Zn₇V (space group Fm3̄m, cubic) was studied in r2SCAN meta-GGA, where its electron-phonon resistivity at 300 K equals 11.6 μΩ·cm.

Within DFT-LDA, Ti₄PbO₉ (space group C2, monoclinic) is found to have a calculated minimum direct energy gap of 2.814 eV.

IrC (space group P6₃/mmc, hexagonal) (on the lattice of IrB) was studied in WC, where its near-Fermi-level density of states (DOS, window half-width ≈ 0.2 eV) equals 0.743 states/eV per atom.

Within rigid-ion Morse (force field), Ba2SiGeO6 (space group Fm-3m) (remark: without LO-TO splitting) is found to have a highest-frequency Γ mode without LO–TO splitting of 782 cm^-1.

Within r2SCAN meta-GGA, ZnCdSn3O8 (space group Cm) (+1% uniaxial strain along [010]) is found to have a lattice parameter a of 10.24 Å, a b lattice parameter of 6.296 Å, a c-axis length of 5.394 Å, a volumetric mass density of 6.462 g cm⁻³, a mean NN distance of 2.050 Å and a distance from tin to the closest atom in its first coordination shell of 2.018 Å.

Within r2SCAN meta-GGA, Ba₂NaKBr₆ (space group R3, rhombohedral) (+0.75% biaxial strain in the (0001) plane) (remark: without LO-TO splitting) is found to have a highest-frequency Γ mode without LO–TO splitting of 133 cm^-1.

Au₅Ta (space group Amm2, orthorhombic) was studied in r2SCAN meta-GGA, where its volume equals 17.3 Å³ per atom.

ZnMgTe₂ (space group I4̄2d, tetragonal) (+1% biaxial strain in the (110) plane, other dimensions held) was studied in HSE06 hybrid DFT (remark: without LO-TO splitting), where its highest-frequency Γ mode without LO–TO splitting equals 253 cm^-1.